First-principles data

Crystal & Space group & System & Method & Remark & Result & experiment \\
\hline
Co3Hf3Ge2Si & No. 174 & - & DFT-PBE & - & theoretical band gap 0.0 eV & - \\
WTeMo2O12 & No. 8 & biaxial ε_∥ = -1.5%, (001) plane & DFT-PBEsol & - & electron effective mass 0.84 m_e & - \\
rutile HfO2 & P42/mnm & - & DFT (r2SCAN) & doubtful: it includes the strain energy of another functional's geometry & energy relative to the Pca21 structure 21.07 meV/atom & - \\
Ti5Se4 & No. 87 & biaxial ε_∥ = -1.5%, (001) plane & DFT (r2SCAN) & - & strain normal to the (001) plane 0.915 % & - \\
ordered Bi2Te1.5Se1.5 & - & two-dimensional crystal & DFT-PBE & - & mean distance to the nearest neighbour 2.981 Å; height between the outermost atoms 7.449 Å; lattice constant a 4.306 Å; lattice constant b 7.465 Å; mean distance from the Te site to its first shell of neighbours 3.159 Å & - \\
wurtzite AlAs & P63mc & - & LAK & - & lowest optical phonon at the zone centre (negative if imaginary) 84.52 cm⁻¹ & - \\
Na2LiSbO4 & P-6m2 & +1% biaxial strain in the (0001) plane & DFT-PBEsol & - & lowest optical phonon at the zone centre (negative if imaginary) 98.98 cm⁻¹ & - \\
cubic strontium tin oxide & - & at a pressure of 4 GPa & DFT (r2SCAN) & - & lattice constant a 4.036 Å; density 6.423 g/cm³; mean distance to the nearest neighbour 2.185 Å; shortest distance from Sn to its first shell of neighbours 2.018 Å; longest distance from Sn to its first shell of neighbours 2.018 Å; change in volume -2.246 % & SrSnO3 (orthorhombic, Pnma) at ambient pressure: density = 6.56 g/cm³ (powder, X-ray density) \\